Computed values

We ran HSE06 on Mg3STe2 (11-20) in P-3m1, No. 164 (4.0-Å-thick slab) and found that its ionization potential is 5.6 eV.